According to DFT-LDA, MnPdTe2 (P-3m1) (-1.5% [0001] uniaxial strain, lateral dimensions fixed) has a calculated band gap of 0.0 eV.
According to GGA-PBEsol, NbVO5 (Cm) (-2.4% biaxial strain in the (001) plane) has a lattice parameter a of 12.01 angstrom, a cell length b of 3.612 angstrom, a lattice constant c of 4.095 angstrom, a density ρ of 4.187 g/cc, a mean nearest-neighbour (NN) spacing of 1.752 angstrom and a shortest Nb nearest-neighbour distance of 1.764 angstrom.
According to rigid-ion Morse (force field), BaSr2Ti3O9 (P-3m1) (biaxially strained by +1.5% in the (0001) plane) has a strain energy per atom of 6.303 meV/atom and a mean in-plane normal stress in the tension-positive convention of 5.317 GPa.
At the r²SCAN level, CaCd2P2 (P-3m1) (pressurized to 6 GPa) (remark: doubtful) shows an electron effective mass of 0.24 m₀.
At the SevenNet-0 (machine-learned potential) level, Cd3Al2O6 (R3m) shows a bulk modulus K of 124 GPa.
According to DFT-LDA, K2SeBr6 (Fm-3m) (+1% [110] uniaxial strain, lateral dimensions fixed) has a calculated Eg^dir of 1.674 eV.
At the revPBE level, a freestanding sheet of Zr2SnPtTe8 shows a vacuum work function of 4.8 eV.
At the GFN1-xTB (tight binding) level, GeSi3C4 (Pmm2) shows a DOS near EF (about ±0.2 eV) of 0.219 states/eV per atom.
According to r²SCAN, KAgCl2 (P-3m1) (at the lattice parameters of RbAgCl2) has a calculated band gap of 3.1 eV.
At the PBE+D3(BJ) level, CuGaTe2 (P4/mmm) shows a DOS near EF (about ±0.2 eV) of 0.455 states/eV per atom and an avg. Fermi velocity vF of 7.831 10⁵ m/s.
At the rev-vdW-DF2 level, ordered GeS0.5Se0.5 (P21/m) (uniaxial strain ∥ [010]: +0.75%) shows a lattice parameter a of 4.324 angstrom, a cell length b of 3.817 angstrom, a lattice constant c of 10.76 angstrom, a density ρ of 4.795 g/cc, a mean nearest-neighbour (NN) spacing of 2.497 angstrom and a shortest Se nearest-neighbour distance of 2.593 angstrom.
At the PET-OMat-S (machine-learned potential) level, Mn2SeTe (R-3m) (+1.2% shear strain between [11-20] and [1-100]) shows a strain energy per atom of 0.236 meV/atom and a shear stress component of 0.298 GPa.
At the GGA-PBE level, HfMoS4 (P-4m2) shows an E_f of -0.9 eV atom⁻¹.
According to GGA-PBE, Y2Zr3Al3 (Amm2) has a distance from Al to its farthest first-shell neighbor of 3.373 angstrom.
According to r²SCAN, Pt3PdGe4 (Pm) (uniaxial strain ∥ [010]: +2%) has a distance from Pd to its farthest first-shell neighbor of 3.015 angstrom and an avg. transverse strain εT of -0.686 %.
According to GGA-PBE, Cu4In3Sn (Pmm2) (+2% uniaxial strain along [100]) has a lattice parameter a of 3.628 angstrom, a cell length b of 4.120 angstrom, a lattice constant c of 9.907 angstrom, a density ρ of 8.044 g/cc, a mean nearest-neighbour (NN) spacing of 2.647 angstrom and a shortest Sn nearest-neighbour distance of 2.759 angstrom.